Calculated properties

When BiSi2O4 (space group R32) is calculated with r²SCAN+rVV10, the crystallographic density D_x is 4.23 g/cc, the decomposition energy ΔE_d (compound minus competing phases) is 81 meV per atom and the cohesive energy E_c is 5.91 eV per atom.
When NiScGa2S5 (space group P3m1) is calculated with rev-vdW-DF2, the crystallographic density D_x is 3.75 g/cc, the decomposition energy ΔE_d (compound minus competing phases) is 27 meV per atom and the DOS at the Fermi level is 0.19 per eV per atom.